Calculated properties

monoclinic Pd₆Au₂Ag intermetallic in C2/m; EAM (force field); Voigt–Reuss–Hill shear modulus: 40.28 GPa; Young's modulus E in the Hill approximation: 112.2 GPa; Poisson's ratio (Voigt–Reuss–Hill average): 0.392; longitudinal wave velocity of the polycrystalline aggregate: 4.082 km/s; vt (polycrystal): 1.718 km/s; θD from elastic constants: 232.4 K
Ga4Al3N3P4 in Cm, neutral N vacancy (next to 1 Al and 3 Ga), 42-atom cell; BEEF-vdW (remark: doubtful); total spin moment per cell: 0.111 μB; max. atomic spin moment ms: 0.013 μB
trigonal NbSi₄C₅ in P3m1, Ta_Nb defect, 1 in every 7 substituted; DFT-HSE06 (remark: doubtful: the cells may differ in a second way, such as a distortion that only some of them made, so their differences needn't come from the stated change); substitutional energy: -0.3 eV
MoMn2Al, (110) film, about 8 Å thick, with In for the outermost Al; DFT (LDA); computed band gap: 0.0 eV
monoclinic ZrNbSn₂Te₄Se₄ in Pm; MACE-MPA-0 (machine-learned potential) (remark: doubtful: it includes the strain energy of another functional's geometry); ΔEf: -0.5 eV/atom
La2CuO4 in Cmce; DFT (LDA); mean density of states in a window of roughly ±0.4 eV centred on EF: 0.153 states/eV per atom
L10 AuCu in P4/mmm, Ag substituting for Au, 1 in 16; DFT (LDA); mean density of states in a window of roughly ±0.4 eV centred on EF: 0.279 states/eV per atom
monoclinic CdHgZnS₃ (cadmium mercury zinc sulfide) in P2₁, Ag_Hg defect, 1 in every 6 substituted; DFT-PBEsol; computed largest eigenvalue gap in the neighborhood of the Fermi level: 0.761 eV; computed energy gap between occupied and unoccupied states: 0.000 eV